{"compound": "O6ScTaTi", "space_group": "Pc", "method": "r²SCAN, of the electrons alone, at long wavelengths", "refractive index (RI)": 2.267, "n_max − n_min": 0.115}
{"compound": "rubidium tantalate (RbTaO3)", "space_group": "R3m", "method": "HSE06 hybrid DFT", "calculated minimum direct band gap [eV]": 4.66, "D_calc [g cm⁻³]": 7.88}
{"compound": "Ba3Ga3Ge2O14Ta", "space_group": "P321", "method": "r2SCAN meta-GGA", "dh [pC/N]": 0.0, "highest piezoelectric charge constant in shear [pC/N]": 11.0, "k²_max (thickness-shear mode) [%]": 4.3}
{"compound": "GaSSi", "space_group": "R-3m", "method": "r2SCAN meta-GGA", "D_calc [g cm⁻³]": 3.26, "energy relative to competing phases [meV/atom]": 25, "atomisation energy per atom [eV atom⁻¹]": 3.98}